DFT results

## bixbyite In2O3 (Ia-3), Cu on In's site, charge -1, spin 1/2, on the In site with 6 O at a mean 2.19 Å, about C2 symmetry, nucleus: O with 1 Cu at 1.99 Å and 3 In at 2.18 to 2.21 Å, 1.99 Å from the atom with the most spin, mean of 2 alike
HSE06 hybrid DFT results
¹⁷O isotropic hyperfine coupling constant: -44.8 MHz
uniaxial hyperfine constant b of the oxygen-17 nucleus (A∥ = a + 2b): -11.8 MHz
oxygen-17 quadrupole coupling constant (QCC): 1.70 MHz
η_Q: 0.41
atomic spin population (Voronoi partitioning): 0.066 electrons
l = 0 projected spin population in the atom's PAW sphere: 0.005 electrons

## monoclinic hafnia (P2₁/c, monoclinic), V_O-V_Hf complex, charge -3, spin 1/2, on the O site with 3 Hf at a mean 2.08 Å, about C1 symmetry, nucleus: O with 3 Hf at 2.05 to 2.11 Å, 2.11 Å from the atom with the most spin
HSE06 hybrid DFT results
¹⁷O isotropic hyperfine coupling constant: -7.69 MHz
uniaxial hyperfine constant b of the oxygen-17 nucleus (A∥ = a + 2b): -3.80 MHz
oxygen-17 quadrupole coupling constant (QCC): -1.12 MHz
η_Q: 0.80
atomic spin population (Voronoi partitioning): 0.062 electrons
l = 0 projected spin population in the atom's PAW sphere: 0.001 electrons

## low quartz (silicon dioxide), Ga_Si-C_Si complex, charge 0, spin 1/2, about C1 symmetry, nucleus: O with 1 Si at 1.66 Å, with the most spin
DD-PBE0 on HSE06 geometries results
¹⁷O isotropic hyperfine coupling constant: -48.0 MHz
uniaxial hyperfine constant b of the oxygen-17 nucleus (A∥ = a + 2b): -137 MHz
oxygen-17 quadrupole coupling constant (QCC): -16.2 MHz
atomic spin population (Voronoi partitioning): 0.953 electrons

## monoclinic zirconium dioxide (P2₁/c, monoclinic), Al_Zr center, charge +1, spin 1, about C1 symmetry, nucleus: O with 3 Zr at 2.03 to 2.21 Å, 2.73 Å from the atom with the most spin
PBEsol on HSE06 geometries results
remark: a lower, rearranged state exists
¹⁷O isotropic hyperfine coupling constant: -3.75 MHz
uniaxial hyperfine constant b of the oxygen-17 nucleus (A∥ = a + 2b): -6.66 MHz
oxygen-17 quadrupole coupling constant (QCC): -1.52 MHz
atomic spin population (Voronoi partitioning): 0.088 electrons

## IGZO (P2/m, monoclinic), V_Zn-Al_Zn complex, Ga and Zn ordered in rows, charge 0, spin 1/2, about C1 symmetry, nucleus: O with 2 Ga at 1.87 to 2.17 Å and 2 Zn at 2.04 Å, 2.49 Å from the atom with the most spin
HSE06 hybrid DFT results
remark: this charge is never the stable one
¹⁷O isotropic hyperfine coupling constant: -15.8 MHz
uniaxial hyperfine constant b of the oxygen-17 nucleus (A∥ = a + 2b): -17.3 MHz
oxygen-17 quadrupole coupling constant (QCC): -3.22 MHz
η_Q: 0.31
atomic spin population (Voronoi partitioning): 0.096 electrons
l = 0 projected spin population in the atom's PAW sphere: 0.003 electrons

## β-gallium(III) oxide, N_O-N_O complex, charge -1, spin 1/2, on the O site with 3 Ga at a mean 1.87 Å and the O site with 3 Ga at a mean 1.87 Å, about C2h symmetry, nucleus: O with 4 Ga at 1.88 to 2.15 Å, 2.88 Å from the atom with the most spin, mean of 4 alike
DD-PBE0 on HSE06 geometries results
remark: this charge is never the stable one
¹⁷O isotropic hyperfine coupling constant: 4.68 MHz
uniaxial hyperfine constant b of the oxygen-17 nucleus (A∥ = a + 2b): -0.19 MHz
atomic spin population (Voronoi partitioning): -0.004 electrons

## theta-aluminum oxide, Hᵢ center, charge 0, spin 1/2, about Cs symmetry, nucleus: O with 4 Al at 1.82 to 2.00 Å, 2.25 Å from the atom with the most spin, mean of 2 alike
PBEsol on HSE06 geometries results
remark: this charge is never the stable one
¹⁷O isotropic hyperfine coupling constant: -22.5 MHz
uniaxial hyperfine constant b of the oxygen-17 nucleus (A∥ = a + 2b): -5.04 MHz
oxygen-17 quadrupole coupling constant (QCC): -0.82 MHz
atomic spin population (Voronoi partitioning): 0.030 electrons

## anatase titania, Al_Ti center, charge +1, spin 1, about Cs symmetry, nucleus: O with 3 Ti at 1.92 to 2.00 Å, 2.78 Å from the atom with the most spin, mean of 2 alike
PBEsol on HSE06 geometries results
remark: a lower, rearranged state exists
¹⁷O isotropic hyperfine coupling constant: -2.62 MHz
uniaxial hyperfine constant b of the oxygen-17 nucleus (A∥ = a + 2b): -3.97 MHz
oxygen-17 quadrupole coupling constant (QCC): -0.92 MHz
atomic spin population (Voronoi partitioning): 0.050 electrons